Relaxed structures from a DFT study of CH3CH2OH adsorbed on Ru(0001) precovered with 1.3 cod per nm²

They can include metastable forms and reference structures, such as a clean host or a free molecule. Learned potentials proposed many of the starting structures, and made any amorphous part.

A slab (C18H30ORu100), relaxed in rev-vdW-DF2 with the first 50 atoms held:
149
Lattice="13.5531 0 0 -6.7765 11.7373 0 0 0 25" pbc="T T F"
Ru 0 1.565 6
Ru 2.711 1.565 6
Ru 5.421 1.565 6
Ru 8.132 1.565 6
Ru 10.842 1.565 6
Ru -1.355 3.912 6
Ru 1.355 3.912 6
Ru 4.066 3.912 6
Ru 6.777 3.912 6
Ru 9.487 3.912 6
Ru -2.711 6.26 6
Ru 0 6.26 6
Ru 2.711 6.26 6
Ru 5.421 6.26 6
Ru 8.132 6.26 6
Ru -4.066 8.607 6
Ru -1.355 8.607 6
Ru 1.355 8.607 6
Ru 4.066 8.607 6
Ru 6.776 8.607 6
Ru -5.421 10.955 6
Ru -2.711 10.955 6
Ru 0 10.955 6
Ru 2.711 10.955 6
Ru 5.421 10.955 6
Ru 1.355 0.782 8.138
Ru 4.066 0.782 8.138
Ru 6.777 0.782 8.138
Ru 9.487 0.782 8.138
Ru 12.198 0.782 8.138
Ru 0 3.13 8.138
Ru 2.711 3.13 8.138
Ru 5.421 3.13 8.138
Ru 8.132 3.13 8.138
Ru 10.843 3.13 8.138
Ru -1.355 5.477 8.138
Ru 1.355 5.477 8.138
Ru 4.066 5.477 8.138
Ru 6.777 5.477 8.138
Ru 9.487 5.477 8.138
Ru -2.711 7.825 8.138
Ru 0 7.825 8.138
Ru 2.711 7.825 8.138
Ru 5.421 7.825 8.138
Ru 8.132 7.825 8.138
Ru -4.066 10.172 8.138
Ru -1.355 10.172 8.138
Ru 1.355 10.172 8.138
Ru 4.066 10.172 8.138
Ru 6.777 10.172 8.138
Ru -1.372 8.619 10.25
Ru 6.786 8.609 10.242
Ru -0.002 1.577 10.278
Ru 2.716 1.568 10.265
Ru 5.423 1.564 10.28
Ru 8.129 1.568 10.265
Ru 10.842 1.563 10.27
Ru -1.348 3.925 10.276
Ru 1.358 3.937 10.265
Ru 4.065 3.923 10.27
Ru 6.783 3.914 10.273
Ru 9.486 3.911 10.269
Ru -2.708 6.268 10.27
Ru 0.023 6.255 10.264
Ru 2.688 6.254 10.275
Ru 5.417 6.266 10.279
Ru 8.132 6.25 10.266
Ru -4.072 8.617 10.256
Ru 1.36 8.605 10.277
Ru 4.079 8.611 10.273
Ru -5.426 10.95 10.281
Ru -2.715 10.954 10.288
Ru 0.003 10.953 10.277
Ru 2.708 10.955 10.276
Ru 5.435 10.954 10.289
Ru 1.335 0.787 12.313
Ru 4.101 0.793 12.336
Ru 6.776 0.797 12.332
Ru 9.504 0.802 12.328
Ru 12.165 0.811 12.329
Ru 5.456 3.133 12.329
Ru 8.137 3.134 12.341
Ru 10.823 3.129 12.33
Ru 6.762 5.448 12.326
Ru -1.423 5.48 12.325
Ru 4.144 5.477 12.329
Ru 9.516 5.467 12.325
Ru -2.721 7.818 12.306
Ru -0.037 7.837 12.347
Ru 5.438 7.827 12.348
Ru 8.155 7.797 12.326
Ru -1.324 10.159 12.31
Ru 4.044 10.204 12.312
Ru 2.771 3.149 12.354
Ru -0.049 3.156 12.371
Ru 2.749 7.821 12.361
Ru 1.357 10.193 12.372
Ru -4.033 10.211 12.482
Ru 6.762 10.197 12.463
Ru 1.366 5.485 12.826
H 0.252 3.023 14.233
H 2.579 2.981 14.179
H 8.211 7.351 14.197
H 2.432 7.94 14.246
H 0.164 7.984 14.185
H 1.227 1.065 14.267
C 2.152 4.073 14.323
C 0.559 6.888 14.326
H 5.75 8.337 14.335
C 6.679 8.989 14.302
C 0.703 4.083 14.396
C 2.008 6.877 14.405
C -3.98 11.248 14.415
H 3.706 0.161 14.462
H 2.453 10.9 14.484
C -3.668 9.857 14.605
C 6.351 10.364 14.591
H -2.59 9.677 14.705
H 5.268 10.525 14.705
O 1.69 10.326 14.751
C 7.84 8.2 14.881
H 7.016 0.083 14.992
C 1.609 0.262 14.981
H 4.093 4.636 14.975
H -1.389 6.314 14.955
C 3.059 4.74 15.348
C -0.356 6.216 15.336
C -4.462 8.873 15.45
C -6.419 11.291 15.506
C -0.042 4.729 15.562
C 2.747 6.227 15.571
H -0.695 9.554 15.572
C 0.806 11.096 15.61
H -0.985 4.184 15.722
H 3.69 6.771 15.737
H 7.414 7.553 15.677
H -3.776 8.042 15.691
H 13.218 0.364 15.794
H 1.996 0.909 15.797
H 3.018 4.181 16.305
H -0.324 6.771 16.295
C -0.12 10.131 16.312
H 1.423 11.661 16.328
H -4.708 9.342 16.42
H -6.176 10.765 16.447
H 0.562 4.593 16.477
H 2.14 6.367 16.483
H 0.444 9.426 16.941
H -0.833 10.68 16.946

A slab (C18H30ORu100), relaxed in rev-vdW-DF2 with the first 50 atoms held:
149
Lattice="13.5531 0 0 -6.7765 11.7373 0 0 0 25" pbc="T T F"
Ru 0 1.565 6
Ru 2.711 1.565 6
Ru 5.421 1.565 6
Ru 8.132 1.565 6
Ru 10.842 1.565 6
Ru -1.355 3.912 6
Ru 1.355 3.912 6
Ru 4.066 3.912 6
Ru 6.777 3.912 6
Ru 9.487 3.912 6
Ru -2.711 6.26 6
Ru 0 6.26 6
Ru 2.711 6.26 6
Ru 5.421 6.26 6
Ru 8.132 6.26 6
Ru -4.066 8.607 6
Ru -1.355 8.607 6
Ru 1.355 8.607 6
Ru 4.066 8.607 6
Ru 6.776 8.607 6
Ru -5.421 10.955 6
Ru -2.711 10.955 6
Ru 0 10.955 6
Ru 2.711 10.955 6
Ru 5.421 10.955 6
Ru 1.355 0.782 8.138
Ru 4.066 0.782 8.138
Ru 6.777 0.782 8.138
Ru 9.487 0.782 8.138
Ru 12.198 0.782 8.138
Ru 0 3.13 8.138
Ru 2.711 3.13 8.138
Ru 5.421 3.13 8.138
Ru 8.132 3.13 8.138
Ru 10.843 3.13 8.138
Ru -1.355 5.477 8.138
Ru 1.355 5.477 8.138
Ru 4.066 5.477 8.138
Ru 6.777 5.477 8.138
Ru 9.487 5.477 8.138
Ru -2.711 7.825 8.138
Ru 0 7.825 8.138
Ru 2.711 7.825 8.138
Ru 5.421 7.825 8.138
Ru 8.132 7.825 8.138
Ru -4.066 10.172 8.138
Ru -1.355 10.172 8.138
Ru 1.355 10.172 8.138
Ru 4.066 10.172 8.138
Ru 6.777 10.172 8.138
Ru 2.724 1.548 10.262
Ru -0.01 1.568 10.26
Ru 5.401 1.558 10.262
Ru 8.138 1.551 10.263
Ru 10.837 1.554 10.279
Ru -1.366 3.915 10.277
Ru 1.352 3.909 10.261
Ru 4.063 3.904 10.267
Ru 6.771 3.912 10.277
Ru 9.484 3.933 10.263
Ru -2.725 6.247 10.265
Ru 8.147 6.247 10.284
Ru -0.001 6.257 10.264
Ru 2.708 6.257 10.283
Ru 5.412 6.265 10.265
Ru -4.071 8.594 10.275
Ru -1.356 8.605 10.263
Ru 1.358 8.599 10.274
Ru 4.062 8.607 10.282
Ru 6.775 8.606 10.268
Ru 2.716 10.95 10.26
Ru 5.422 10.949 10.267
Ru -5.422 10.959 10.262
Ru -2.713 10.982 10.261
Ru -0.011 10.953 10.275
Ru 6.811 0.732 12.348
Ru 9.49 0.742 12.328
Ru 12.197 0.795 12.327
Ru -0.01 3.131 12.318
Ru 8.176 3.111 12.333
Ru 10.885 3.069 12.329
Ru 2.687 3.19 12.322
Ru 1.349 5.435 12.324
Ru 4.078 5.476 12.319
Ru 5.428 7.833 12.329
Ru 0.005 7.856 12.316
Ru 8.092 7.884 12.326
Ru -1.318 10.11 12.317
Ru 6.76 10.139 12.322
Ru -4.064 10.171 12.347
Ru 1.359 10.163 12.315
Ru 4.085 10.189 12.334
Ru 1.317 0.795 12.357
Ru 5.367 3.151 12.358
Ru -1.33 5.431 12.38
Ru 6.75 5.499 12.37
Ru -2.729 7.838 12.358
Ru 2.694 7.813 12.379
Ru 4.076 0.776 12.827
Ru 9.491 5.462 12.83
H 1.297 0.578 14.201
H 6.846 0.993 14.183
H 5.657 2.971 14.219
H 8.004 3.171 14.181
H -1.335 5.797 14.226
H -2.468 7.774 14.176
H -4.294 10.384 14.242
C 2.449 0.789 14.325
C 5.691 0.81 14.325
C 8.728 4.08 14.335
H 6.86 5.163 14.274
C -3.213 6.86 14.322
C 4.957 2.059 14.391
C 7.989 5.325 14.431
C -2.478 5.612 14.386
C -3.587 11.281 14.412
H 3.778 7.356 14.611
O 2.883 7.762 14.694
H 10.211 2.681 14.938
H 1.986 2.776 14.919
H 1.797 5.984 14.935
H 0.241 7.958 14.96
H -4.682 8.244 14.985
H -0.61 10.584 14.973
C 2.577 1.931 15.319
C 9.78 3.621 15.332
C 9.318 7.305 15.357
C -1.21 11.432 15.351
C -2.645 4.64 15.549
C 2.041 6.902 15.508
C 4.024 2.39 15.552
C 8.193 6.289 15.595
C -2.655 10.971 15.581
H 4.033 3.48 15.71
H -1.697 4.099 15.695
H 7.252 6.832 15.773
H -2.661 9.885 15.764
C 0.79 7.665 15.874
H 6.038 0.006 16.305
H 2.096 1.647 16.277
H 9.297 3.357 16.294
H -3.724 7.555 16.309
H 2.615 6.614 16.406
H 1.032 8.58 16.435
H 4.436 1.934 16.471
H -2.821 5.226 16.47
H 8.391 5.694 16.505
H 0.128 7.032 16.486
H -3.075 11.438 16.489

A slab (C18H30ORu100), relaxed in rev-vdW-DF2 with the first 50 atoms held:
149
Lattice="13.5531 0 0 -6.7765 11.7373 0 0 0 25" pbc="T T F"
Ru 0 1.565 6
Ru 2.711 1.565 6
Ru 5.421 1.565 6
Ru 8.132 1.565 6
Ru 10.842 1.565 6
Ru -1.355 3.912 6
Ru 1.355 3.912 6
Ru 4.066 3.912 6
Ru 6.777 3.912 6
Ru 9.487 3.912 6
Ru -2.711 6.26 6
Ru 0 6.26 6
Ru 2.711 6.26 6
Ru 5.421 6.26 6
Ru 8.132 6.26 6
Ru -4.066 8.607 6
Ru -1.355 8.607 6
Ru 1.355 8.607 6
Ru 4.066 8.607 6
Ru 6.776 8.607 6
Ru -5.421 10.955 6
Ru -2.711 10.955 6
Ru 0 10.955 6
Ru 2.711 10.955 6
Ru 5.421 10.955 6
Ru 1.355 0.782 8.138
Ru 4.066 0.782 8.138
Ru 6.777 0.782 8.138
Ru 9.487 0.782 8.138
Ru 12.198 0.782 8.138
Ru 0 3.13 8.138
Ru 2.711 3.13 8.138
Ru 5.421 3.13 8.138
Ru 8.132 3.13 8.138
Ru 10.843 3.13 8.138
Ru -1.355 5.477 8.138
Ru 1.355 5.477 8.138
Ru 4.066 5.477 8.138
Ru 6.777 5.477 8.138
Ru 9.487 5.477 8.138
Ru -2.711 7.825 8.138
Ru 0 7.825 8.138
Ru 2.711 7.825 8.138
Ru 5.421 7.825 8.138
Ru 8.132 7.825 8.138
Ru -4.066 10.172 8.138
Ru -1.355 10.172 8.138
Ru 1.355 10.172 8.138
Ru 4.066 10.172 8.138
Ru 6.777 10.172 8.138
Ru -0.003 1.567 10.264
Ru 2.71 1.568 10.262
Ru 5.421 1.567 10.266
Ru 8.147 1.556 10.259
Ru 10.828 1.557 10.283
Ru -1.349 3.918 10.273
Ru 1.359 3.913 10.277
Ru 4.058 3.911 10.265
Ru 6.768 3.92 10.263
Ru 9.488 3.896 10.271
Ru -2.71 6.26 10.262
Ru -0.009 6.262 10.271
Ru 2.709 6.258 10.273
Ru 5.432 6.27 10.279
Ru 8.14 6.285 10.262
Ru -4.08 8.595 10.269
Ru -1.347 8.608 10.265
Ru 1.356 8.602 10.29
Ru 4.068 8.597 10.287
Ru 6.794 8.593 10.26
Ru -2.711 10.949 10.269
Ru -5.407 10.951 10.258
Ru 0.004 10.963 10.278
Ru 2.713 10.973 10.267
Ru 5.416 10.965 10.26
Ru 1.357 0.81 12.318
Ru 4.076 0.769 12.328
Ru 6.709 0.775 12.324
Ru 12.277 0.774 12.322
Ru 0.019 3.133 12.336
Ru 2.716 3.122 12.334
Ru 8.094 3.114 12.341
Ru 5.395 3.151 12.324
Ru 4.078 5.448 12.324
Ru 6.731 5.423 12.319
Ru -1.325 5.458 12.325
Ru 1.341 5.466 12.332
Ru 9.499 5.465 12.336
Ru -0.024 7.83 12.326
Ru -4.032 10.236 12.324
Ru -1.355 10.183 12.324
Ru 4.092 10.196 12.333
Ru 6.828 10.206 12.329
Ru 10.872 3.133 12.363
Ru -2.678 7.839 12.374
Ru 2.701 7.775 12.366
Ru 5.421 7.787 12.371
Ru 1.305 10.192 12.365
Ru 9.505 0.773 12.827
Ru 8.14 7.804 12.825
H 8.255 3.243 14.183
H 9.688 5.545 14.19
H -2.723 7.497 14.241
H 5.503 8.178 14.243
H 1.625 10.008 14.219
H 3.894 10.003 14.167
H 6.629 10.168 14.164
C 8.663 2.154 14.326
H 10.551 3.202 14.266
C 8.951 6.448 14.337
C 7.36 9.259 14.31
C 3.483 11.094 14.328
C 10.11 2.15 14.428
C -3.858 7.694 14.395
C 6.633 8.009 14.414
C 2.035 11.082 14.385
H 3.596 6.949 14.505
O 2.883 7.59 14.759
H 6.705 1.571 14.918
H 1.495 6.026 14.915
H -4.7 10.649 14.909
H 7.433 5.099 14.975
H 0.261 8.191 15.046
H 5.413 11.676 15.007
C 7.733 1.471 15.315
C -5.141 9.716 15.307
C 11.15 0.014 15.371
C 7.912 6.017 15.36
C 1.892 6.858 15.533
C -4.024 8.689 15.54
C 1.268 11.721 15.538
C 10.828 1.496 15.604
C 6.822 7.069 15.6
H -3.07 9.222 15.679
H 0.322 11.175 15.677
H 11.766 2.042 15.794
H 5.869 6.555 15.806
C 0.786 7.801 15.937
H 7.742 2.022 16.278
H 8.409 5.739 16.311
H -5.627 9.992 16.264
H 4.329 11.18 16.32
H 2.4 6.427 16.413
H 10.202 1.624 16.505
H 7.05 7.676 16.494
H -4.204 8.119 16.469
H 1.179 8.652 16.515
H 1.853 11.58 16.465
H 0.049 7.266 16.555
